Computed values

| compound | symmetry | case | theory | 50% quantile of the κ_L-weighted phonon frequency distribution [cm^-1] | 90% quantile of the κ_L-weighted phonon frequency distribution [cm^-1] |
|---|---|---|---|---|---|
| GaZrMoO6 | P42nm | at 300 K | r2SCAN+U | 89 | 221 |